According to r²SCAN-D4//ωB97X-D3(BJ) (ωB97X-V for some structures), the gas-phase oxidative addition MoCp(CO)(NO) + CH4 → MoH(CH3)Cp(CO)(NO) (remark: the same calculation in ωB97M-V missed its lab check on activation energies) has a singlet TS enthalpy at 298 K with respect to the isolated reactants (step 2 of 2) of -17.4 kJ/mol.

At the ωB97M-V/SMD//B3LYP-D4 with 12 explicit outer waters level, the aqueous-phase ligand exchange between [Sn(OH)4(H2O)2] and HF yielding [SnF(OH)3(H2O)2] + H2O (remark: not checked against measurements, and ωB97M-V/SMD's mean absolute error on binding constants is 1.8 log units) shows a base-10 logarithm of the equilibrium constant at 25 °C of 3.8 and a standard Gibbs free energy of reaction at 25 °C of -21.6 kJ/mol.

According to optB88-vdW//rev-vdW-DF2, CHC adlayer/MoSi2(10-11) (hexagonal phase, Si-terminated) (slab area 1.07 × 10⁻¹⁴ cm² per cell) (remark: not checked against measurements) has an adlayer formation energy per adsorbate at 0.9/nm², with gaseous CH4 and H2 as reference states of 2.29 eV, an adlayer formation energy per adsorbate at 1.9/nm², with gaseous CH4 and H2 as reference states of 2.41 eV, an adlayer formation energy per adsorbate at 2.8/nm², with gaseous CH4 and H2 as reference states of 2.59 eV, an adlayer formation energy per adsorbate at 4.7/nm², with gaseous CH4 and H2 as reference states of 2.76 eV and an adlayer formation energy per adsorbate at 6.6/nm², with gaseous CH4 and H2 as reference states of 2.95 eV.

According to ωB97X-D3(BJ), gaseous W(CO)(PH3) (name: carbonyl(phosphine)tungsten) has a W–C distance of 1.873 Å, a W–P distance of 2.311 Å and a C-W-P bond angle of 77 °.

At the r²SCAN-D4//ωB97X-D3(BJ) level, the gas-phase dissociative electron attachment e⁻ + Rh(C5Me5) → Rh + C5Me5⁻ (remark: not checked against measurements; a ground state's spin is unsure; an atom's spin-orbit lowering may be too small) shows an E_th (thermochemical, 0 K) of 1.75 eV.

According to r²SCAN+rVV10//rev-vdW-DF2, cyclo[CH2CH2CHCHCH]* on Ir(111) (remark: the same calculation in rev-vdW-DF2 missed its lab check) has a formation energy (reference species: CH4(g), H2(g)) of 3.92 eV.

At the r2SCAN level, interstitial Cl in Ni3Si in Pm-3m (remark: not checked against measurements; a host atom left its site as it relaxed) shows a defect formation energy relative to the lowest-energy Cl site at the Ni-rich limit where a native defect becomes spontaneous of 4.29 eV, a defect formation energy relative to the lowest-energy Cl site at the Si-rich limit where a native defect becomes spontaneous of 2.99 eV and a relative formation energy of Cl (most stable site = 0) at chemical potentials midway between the two limits of 3.50 eV.

According to r²SCAN on HSE06 geometries, the N_i defect in monoclinic ZrO2 in P2_1/c, #14 (charge 0, spin 1/2, about C1 symmetry, nucleus: O with 1 N at 1.38 Å and 3 Zr at 2.18 to 2.35 Å, 1.38 Å from the atom with the most spin) (remark: this charge is never the stable one; in a test radical the isotropic part was over 25% off the all-electron value) has an isotropic hyperfine parameter a for ¹⁷O of -33.1 MHz and a ¹⁷O dipolar hyperfine coupling T (A∥ = a_iso + 2T) of -36.6 MHz.

At the r²SCAN+rVV10 level, a rutile-based superlattice of TiO2 and SnO2 layered parallel to the (100) plane (alternating layers 5 and 1 cation planes thick, mechanically free) (remark: not checked against measurements; the rutile cell can't hold a distortion that may lower it) shows an energy with respect to 0.833 rutile TiO2 + 0.167 rutile SnO2 of 36.5 meV per formula unit.

At the LDA level, Ga-doped rutile TiO2 with 2 Ga replacing Ti and 1 O vacancy per 8 formula units (MoO2-clamped (110) epitaxial film, most stable arrangement identified, space group P1, ideal rutile axis convention with a ≤ b) (remark: not checked against measurements; for one orientation of the dopants; the cell is polar, so this may be a frozen ferroelectric's response; undoped rutile TiO2 comes out much too soft; includes local shifts around the defects) shows a polarization estimated from nominal ionic charges of 7.0 μC/cm².

At the PBEsol level, the He_i defect in cubic In2O3 (at the lowest point of the migration energy curve) (remark: not checked against measurements) shows a relaxation volume of the defect with charge 0 of 2.4 Å³.

At the ωB97M-V//r²SCAN+rVV10 level, the reaction Al(CF3COO)3* + 3 H* (on O) → Al vacancy holding 3 H + Al(CF3COO)3(g) at a top Al atom (originally bonded to 3 O) on bare α-Al2O3(0001) (1.37 nm² cell) (remark: not checked against measurements; a state may be metastable) shows an energy cost of releasing the etch product from the surface into the gas phase of 6.18 eV.

According to HSE06, As on Si's site next to N on O's site in α-quartz SiO2 in P3221 (charge -1, spin 1/2, about C1 symmetry, nucleus: O with 1 Si at 1.60 Å and 1 As at 1.95 Å, 1.95 Å from the atom with the most spin) (remark: this charge is never the stable one; the sign means little, as η is near 1) has a quadrupolar coupling constant χ of oxygen-17 of -4.74 MHz and an asymmetry parameter of the electric-field-gradient (EFG) tensor of 0.97.

According to r2SCAN, polar orthorhombic HfO2 containing Zr on 50% of the cation sites in a planar arrangement, adjacent cation planes normal to the a axis being filled in turn (σ = 0, Hf16Zr16O64 supercell) has an average clamped static dielectric constant of 23.6, an ε_aa(0) at fixed strain, a being the long axis of 20.5, a static dielectric tensor component ε_22 at constant strain of 25.8 and a polar-axis (c) static dielectric constant, strain-clamped of 24.6.

At the rev-vdW-DF2 level, MoP in P-6m2 (remark: not checked against measurements) shows a ΔG_f at T = 200 °C (harmonic, reference states: solid Mo, black P) of -0.654 eV per atom, a ΔG_f at T = 300 °C (harmonic, reference states: solid Mo, black P) of -0.649 eV per atom and a ΔG_f at T = 400 °C (harmonic, reference states: solid Mo, black P) of -0.643 eV per atom.

At the transition-state theory on optB88-vdW//r²SCAN+rVV10 (no better than guessing on published processes) level, the initial uptake of MoO2Cl2 after the inhibitor trichloro(propyl)silane (100 Pa; a full layer wherever it stays) on bare Mo(110) against amorphous Si3N4 having 4.3 NH2 and 4.3 NH sites per nm² (precursor gas at 10 Pa) (remark: r2SCAN+rVV10 missed its lab check on sticking probabilities; first steps on ideal surfaces, not a film's selectivity; one patch of a glass that a learned potential made; the limits are for a further step that takes 1 s or no time; the slab has a lower form; this approach missed its lab check on selectivity; uptake on Mo(110) may be too high; uptake on Si3N4 is rough) shows a lower limit of log10 of the uptake-rate ratio Mo(110)/Si3N4 at 250 °C of 3.2, a lower limit of log10 of the uptake-rate ratio Mo(110)/Si3N4 at 400 °C of -0.7, a maximum log10 ratio of uptake rates, Mo(110) over Si3N4, at 250 °C (upper bound) of 9.1 and a maximum log10 ratio of uptake rates, Mo(110) over Si3N4, at 400 °C (upper bound) of 8.0.